Computed values

Within HSE, the magnesium lead tin sulfide MgPb2SnS4 [C2/m] (P = 3 GPa) is found to have a calculated smallest valence-to-conduction band gap at the same k-point of 1.097 eV.
RbCu3TeSe [P3m1] was studied in GGA-PBEsol (remark: doubtful), where its static relative permittivity equals 8.4.